Simulation summary

We ran DFT (PBEsol) on randomly distributed Zr_Al substitutional defects in Al$_{3}$Zr$_{4}$ in P6/mmm, No. 191 (defect-to-lattice-site ratio 6.2:100, corresponding to 14% of the aluminum positions) and found that its minimum interatomic distance r$_{min}$ for Al-Al pairs is 2.61 Å, its minimum Al–Zr nearest-neighbor distance is 2.71 Å and its minimum interatomic distance r$_{min}$ for Zr-Zr pairs is 2.53 Å.